[PBEsol on HSE06 geometries] Si, Zn_Si-H_i associate, charge 0, spin 1/2, about C1 symmetry, nucleus: Si with 3 Si at 2.32 to 2.35 Å and 1 Zn at 2.39 Å, with the most spin (remark: probably depends on the cell's size): N↑ − N↓ in the atom's Voronoi cell = 0.104 electrons
[PBEsol on HSE06 geometries] alpha-quartz SiO2 [P3221], Se on O's site, charge -1, spin 1/2, about C1 symmetry, nucleus: Si with 3 O at 1.67 to 1.69 Å and 1 Se at 2.43 Å, with the most spin (remark: this charge is never the stable one): N↑ − N↓ in the atom's Voronoi cell = 0.417 electrons
[PBEsol on HSE06 geometries] monoclinic HfO2, V_Hf-V_O associate, charge -1, spin 1/2, on the O site with 3 Hf at a mean 2.08 Å, about C1 symmetry, nucleus: Hf with 7 O at 2.05 to 2.23 Å, 2.19 Å from the atom with the most spin (remark: this charge is never the stable one): N↑ − N↓ in the atom's Voronoi cell = -0.011 electrons
[HSE06] 4H-SiC, F_C, 4H polytype, charge +2, spin 1/2, on the quasi-cubic site of C, about Cs symmetry, nucleus: Si with 3 C at 1.82 to 1.84 Å, with the most spin, mean of 2 alike (remark: this charge is never the stable one): N↑ − N↓ in the atom's Voronoi cell = 0.227 electrons, spin-up minus spin-down s occupation in the atom's PAW sphere = 0.013 electrons, l = 1 component of the spin population in the atom's PAW sphere = 0.094 electrons, integrated d spin density inside the atomic PAW sphere = 0.002 electrons
[DD-PBE0 on HSE06 geometries] beta-Si3N4 [P63/m], O on N's site next to P on Si's site, charge +1, spin 1/2, on the N site with 3 Si at a mean 1.73 Å, about Cs symmetry, nucleus: P with 3 N at 1.65 to 1.66 Å, part of the defect and with the most spin (remark: this charge is never the stable one): N↑ − N↓ in the atom's Voronoi cell = 0.534 electrons